Calculated properties

formula  case  method  remark  result
isolated slab with 6 metal-atom layers built from bulk ferroelectric Pca21 HfO2 in the (001) orientation  polar axis c, 1×2 cell, with 2 × (OH⁻ added on the positive face and H⁺ added on the negative face), doped with 1 Nb for Hf and 1 N for O per 52 Å² cell, dopants in the middle layers  r2SCAN+rVV10  not checked against measurements  mean change on doping in the bond vectors of cation layer 1 (counted from the polarization's positive face) 0.01 Å; mean change on doping in the bond vectors of cation layer 2 (counted from the polarization's positive face) 0.01 Å; mean change on doping in the bond vectors of cation layer 3 (counted from the polarization's positive face) 0.05 Å; mean change on doping in the bond vectors of cation layer 4 (counted from the polarization's positive face) 0.06 Å; mean change on doping in the bond vectors of cation layer 5 (counted from the polarization's positive face) 0.03 Å; mean change on doping in the bond vectors of cation layer 6 (counted from the polarization's positive face) 0.02 Å
a free-standing (111) film of 6 cation layers cut from monoclinic (P21/c) Hf0.5Zr0.5O2  Hf and Zr in alternate planes, bare, doped with 1 La for Hf and 1 interstitial H per 49 Å² cell, dopants in the middle layers  r2SCAN+rVV10  not checked against measurements  mean change on doping in the bond vectors of cation layer 1 (counted from the surface, mean of both faces) 0.02 Å; mean change on doping in the bond vectors of cation layer 2 (counted from the surface, mean of both faces) 0.07 Å; mean change on doping in the bond vectors of cation layer 3 (counted from the surface, mean of both faces) 0.17 Å
isolated slab with 6 metal-atom layers built from bulk ferroelectric Pca21 HfO2 in the (100) orientation  polar axis c, 1×2 cell, bare, doped with 2 In for Hf and 1 O vacancy per 51 Å² cell, dopants in the outermost cation layer  r2SCAN+rVV10  not checked against measurements; the doped film is only metastable  mean change on doping in the bond vectors of cation layer 1 (counted from the face near the dopants) 0.51 Å; mean change on doping in the bond vectors of cation layer 2 (counted from the face near the dopants) 0.15 Å; mean change on doping in the bond vectors of cation layer 3 (counted from the face near the dopants) 0.03 Å; mean change on doping in the bond vectors of cation layer 4 (counted from the face near the dopants) 0.01 Å; mean change on doping in the bond vectors of cation layer 5 (counted from the face near the dopants) 0.01 Å; mean change on doping in the bond vectors of cation layer 6 (counted from the face near the dopants) 0.00 Å
a free-standing (111) film of 6 cation layers cut from polar orthorhombic (Pca21) Hf0.5Zr0.5O2  polar axis c, Hf and Zr in alternate planes, 1×2 cell, with 2 × (OH⁻ added on the positive face and H⁺ added on the negative face), doped with 1 Si for Hf per 91 Å² cell, dopants in the outermost cation layer at the polarization's positive face  r2SCAN+rVV10  not checked against measurements; includes a lasting rearrangement of the host  mean change on doping in the bond vectors of cation layer 1 (counted from the polarization's positive face) 0.68 Å; mean change on doping in the bond vectors of cation layer 2 (counted from the polarization's positive face) 0.17 Å; mean change on doping in the bond vectors of cation layer 3 (counted from the polarization's positive face) 0.05 Å; mean change on doping in the bond vectors of cation layer 4 (counted from the polarization's positive face) 0.02 Å; mean change on doping in the bond vectors of cation layer 5 (counted from the polarization's positive face) 0.01 Å; mean change on doping in the bond vectors of cation layer 6 (counted from the polarization's positive face) 0.00 Å